Simulation summary

[PET-OMat-S (machine-learned potential)] tetragonal CaLi2SiTe4 in I-42m, No. 121: C44 = 9.92 GPa, ν (Hill average) = 0.335, longitudinal acoustic velocity (polycrystalline average) = 2.999 km s⁻¹, speed of sound (shear waves, polycrystal) = 1.492 km s⁻¹, θD from elastic constants = 161.8 K
[LDA] rhombohedral H4GeNCl3 in R3, No. 146 (remark: doubtful: it includes the strain energy of another functional's geometry): enthalpy of formation = -0.88 eV per atom